Simulation summary

r2SCAN run on Mg10Zn3Ga3 [P-62m] finished: electrons per atom (filled shells, Zn 3d) = 10, band centre from the Fermi level (filled shells, Zn 3d) = -7.67 eV, electrons per atom (filled shells, Ga 4s) = 1.7, band centre from the Fermi level (filled shells, Ga 4s) = -6.42 eV, electrons per atom (filled shells, Ga 4p) = 3.7, band centre from the Fermi level (filled shells, Ga 4p) = -2.58 eV